When MnFe3PTe2Cl2 in Pc is calculated with r²SCAN, the theoretical minimum direct band gap is 0.24 eV.
We ran the study of adsorption in HSE06 (starting from r²SCAN+rVV10's structures) on the (110) surface of Li3Rh4AgCd4Sn4 in No. 215 (remark: on one of two sides that nearly tie) and found that its energy of hydrogen adsorption with the Heyd–Scuseria–Ernzerhof (HSE06) functional is -0.40 eV.
When Ca2Au2O7 in No. 74 is calculated with r²SCAN, the compression modulus is 150 GPa.
When the (10-11) surface of Li2Rh3Sn in No. 164 is calculated with r²SCAN+rVV10, the γ_surf is 1.84 J m-2.
When the (40-1) surface of Ca3Y2GeS4 in Cm is calculated with r²SCAN, the γ_surf is 0.58 J m-2.
When TlRh2O4 in No. 166 (non-spin-polarized) is calculated with r²SCAN, the volume is 15.0 A^3/atom.
We ran r²SCAN+rVV10 on InCrNbO7 in No. 2 and found that its volumetric mass density is 3.92 g/cm³, its ΔE vs. competing phases is 58 meV atom⁻¹ and its energy of cohesion is 5.47 eV atom⁻¹.
We ran r²SCAN on CuMg4O5 in No. 139 and found that its volume is 9.3 A^3/atom.
We ran r²SCAN on the (110) surface of Zr2Mn2FeAl in No. 63 and found that its E_vac − EF is 3.76 eV.
We ran GGA-PBEsol on In2SeS2 in No. 60 and found that its shear modulus μ is 22 GPa and its elastic modulus (E) is 61 GPa.
When LaPtAuSn2 in P21/m is calculated with r²SCAN, the volumetric mass density is 10.89 g/cm³, the ΔE vs. competing phases is -40 meV atom⁻¹, the energy of cohesion is 4.78 eV atom⁻¹ and the density of states at the Fermi energy is 0.34 per eV per atom.
When Nd2MgSiO6 in P21/c is calculated with HSE (remark: 4f levels left out), the theoretical minimum direct band gap is 5.42 eV and the theoretical band gap with SOC is 5.32 eV.
When CsScO2 in No. 194 is calculated with r²SCAN+rVV10, the volumetric mass density is 5.47 g/cm³, the ΔE vs. competing phases is 77 meV atom⁻¹ and the energy of cohesion is 5.56 eV atom⁻¹.
We ran r²SCAN+rVV10 on a neutral Bi vacancy in NaBiTeSe in R3m and found that its vacancy-induced Δμ_tot is 1 μB.
We ran the study of adsorption in HSE06 (starting from r²SCAN+rVV10's structures) on the (110) surface of Ag2ScIn2TaS8 in No. 17 (slab: large) and found that its E_ads of CO (HSE06) is -0.48 eV.
When the (111) surface of MgGaAlSnN4 in No. 114 is calculated with r²SCAN (remark: may be polar), the γ_surf is 2.25 J m-2.
We ran r²SCAN on ZrO in C2/m and found that its compression modulus is 176 GPa.
When HfTi2C2Bi in No. 194 is calculated with r²SCAN, the enthalpy of formation is -0.78 eV atom⁻¹.
When pyrochlore Y2Hf2O7 is calculated with r²SCAN, the volume is 12.9 A^3/atom.
When Hf2Zr2NbC4N in No. 166 is calculated with r²SCAN, the volumetric mass density is 9.41 g/cm³, the ΔE vs. competing phases is 4 meV atom⁻¹, the energy of cohesion is 7.76 eV atom⁻¹ and the density of states at the Fermi energy is 0.22 per eV per atom.
We ran r²SCAN on the (130) surface of V4N5 in No. 87 and found that its γ_surf is 1.08 J m-2.
When La3Lu2Al3O12 in No. 230 is calculated with HSE, the theoretical minimum direct band gap is 5.04 eV.
We ran r²SCAN on half-Heusler TiCoSb and found that its volumetric mass density is 7.57 g/cm³, its ΔE vs. competing phases is -277 meV atom⁻¹ and its energy of cohesion is 4.62 eV atom⁻¹.
We ran r²SCAN on MnPd5Cd2 in No. 12 and found that its theoretical band gap is 0.00 eV.